AlGa2P3 (Cm) by mBJ => directionally averaged hole effective mass (harmonic mean) 0.324 mₑ
Ni6Pd2SbSn3 (Pmm2), under uniaxial strain of +0.5% in the [001] direction by HSE06 => mean atomic volume 16.0 Å3/atom
BaO6Sn2Zr (P4mm) by PBEsol+U (remark: doubtful) => directionally averaged hole effective mass (harmonic mean) 1.786 mₑ
C8H24N6NiO4 (P-1) by M08-SO => total magnetic moment per atom 0.05 Bohr magnetons per atom